| compound | space group | case | theory | remark | result |
|---|---|---|---|---|---|
| amorphous InZnO_x (In/Zn = 1/2) | - | Zn atom (bonded to 4 O; 3.62 Å from the defect) (the lower in coupling of 2 such) at interstitial H (charge -1; as H on metal; nearest metals Zn at 1.7 Å, Zn at 1.7 Å, Zn at 2.6 Å, Zn at 2.7 Å and Zn at 2.9 Å) | LAK on r²SCAN geometries | such values missed their lab check; a learned potential made the glass; usually not the lowest form at this charge; includes a lasting rearrangement of the glass | nuclear quadrupole coupling constant C_Q of ⁶⁷Zn -11.4 MHz |
| ferroelectric LiNbO₃ | R3c | Fe in an interstitial position (Feᵢ) | r²SCAN with HSE06 band edges | a lower state may be missing; less sure for a partly filled d or f shell; the host's gap is unsure; the guest may have taken a host atom's site | (+3/+5) charge transition level above the VBM 1.50 eV; (+3/+5) charge transition level below the CBM 3.53 eV; (+2/+3) charge transition level above the VBM 3.29 eV; (+2/+3) charge transition level below the CBM 1.74 eV; (+1/+2) charge transition level above the VBM 4.16 eV; (+1/+2) charge transition level below the CBM 0.87 eV |
| diffusion of the pair of substitutional Cu and a vacancy on Al sites along the Σ5 (310)[001] symmetric tilt grain boundary in CsCl-type IrAl | - | - | GGA-PBEsol | not checked against measurements | [001] migration barrier 1.37 eV; [13̄0] migration barrier 4.58 eV; excess migration barrier over bulk for the easiest direction -1.18 eV; migration barrier in the easiest direction minus the bulk's, plus the segregation energy -0.75 eV |
| three-Ga-backed N dangling-bond trap near the Al₂SiO₅-on-GaN(0001) interface | - | 1.0 Å into the GaN from interface 2, the N face, (000-1), of GaN against Al2SiO5, total charge 0, reaction: N-H + H′2 → N-H′ + HH′ | r²SCAN+rVV10 | one path at one site in one model; not checked against measurements | IS energy vs. isolated neutral passivated site + H₂(g) 0.02 eV; ΔETS relative to a lone neutral passivated DB and H₂ gas 2.17 eV; final-state energy relative to the isolated neutral passivated site and gas-phase H₂ 0.02 eV |